crystal, space group, case, method, remark, surface energy referenced to the bulk and molecular H2 [J/m2]
4H-Ge, P63/mmc, "(0001) surface, 6.7 Å film, hydrogen-capped", revPBE, doubtful: it includes the strain energy of another functional's geometry, 0.248
zinc-blende SiGe, -, "(110) face, 9.9-Å-thick slab passivated with hydrogen", LAK, doubtful: it includes the strain energy of another functional's geometry, 0.135